Calculated properties

Crystal & Case & Method & Remark & Segregation energy for the energetically preferred site, interstitial solute in bulk RuAl as reference (negative = stable segregation) [eV] \\
\hline
interstitial O segregated to the RuAl(110)/TiN(111) interface with Ti termination of the TiN & one solute per 1.64 nm² of interface, lattice-matched at 13:21 surface cells with a 11.3° twist, mismatch strain of 1.7% and -1.2% taken up by TiN & RPBE & not checked against measurements; an idealized interface, with no sites tried inside the TiN & -2.27 \\
C interstitial at the Σ3 (111)[1-10] symmetric tilt grain boundary in CsCl-type RuAl & one impurity atom per 0.62 nm² & r2SCAN meta-GGA & not checked against measurements & 0.41 \\